Computed values

Task: estimate the r²SCAN+rVV10 result for Ag3Cl3F (Cmcm).
Answer: minimum silver–fluorine bond distance d_min 2.17 Å and minimum silver–chlorine bond distance d_min 2.57 Å